Computed values

DFT (r2SCAN) predicts that the Ia-3 phase of In2O3 with rhenium incorporated at 3.12% of its indium sites (9.5×10²⁰ dopants per cm³) (periodic supercell, dopant charge state q = 0, site next to 6 O, undoped r2SCAN cell parameters, site point group -3, SOC not included) (remark: not checked against measurements) has a theoretical Re d in-gap level position (majority spin, mean) relative to the valence band maximum of 1.41 eV, a theoretical bottom of the majority-spin Re d level in the gap, above the valence band edge of 1.25 eV, a theoretical E_top(Re d, majority spin, in gap) − E_VBM of 1.48 eV, an occupancy of the majority-spin Re d-like gap state of 100 % and a Re weight of the majority-spin Re d level in the band gap of 65 %.